We ran LAK ΔSCF on r2SCAN geometries on an O atom (neighbours Ga at 1.77 Å (which has 4 O), Ga at 1.79 Å (4 O); 2.89 Å from the defect) at an O vacancy holding one H (charge -1; as H on metal; the missing O was bonded to 2 In and 2 Ga; nearest metals Ga at 1.8 Å, Ga at 2.3 Å, In at 2.5 Å, Zn at 3.4 Å and In at 3.5 Å) in amorphous InGaZnO4 (cooled at 270 K/ps) (remark: not checked against measurements; a learned potential made the glass; the structure isn't a minimum in HSE06; it may ionize in a larger cell; metals trap two of the electrons, and in HSE06 such forms are almost never as stable as charge +1; includes a lasting rearrangement of the glass; without the cell's charged background, about 0.2 eV higher per unit of positive charge) and found that its XPS chemical shift ΔEb of the O 1s level relative to its mean in the defect-free film is -0.44 eV.